First-principles data

DFT-r2SCAN run on Sr3V2O8 in R-3m, rhombohedral finished: density = 4.48 g/cc, energy relative to competing phases = -101 meV atom⁻¹, atomisation energy per atom = 6.01 eV per atom
r²SCAN+rVV10 run on HgTlSi7As in P3m1 finished: density = 4.90 g/cc, energy relative to competing phases = 85 meV atom⁻¹, atomisation energy per atom = 3.93 eV per atom, electronic density of states at the Fermi level N(EF) = 0.07 per eV per atom
r²SCANh run on SrZnOS in P63mc finished: volume per atom = 19.1 Å³/atom
DFT-PBE run on Rh2NbGa in Fm-3m, cubic finished: magnetization M = 0.00 μ_B/atom